Calculated properties

In$_2$Al$_3$GaTe$_5$Se (space group Cm) / PET-OMAD-S+D3(BJ) (machine-learned potential) / bulk modulus B: 29 GPa
ZrSnS4 (space group Pmc21) / rVV10 / bulk modulus B: 36 GPa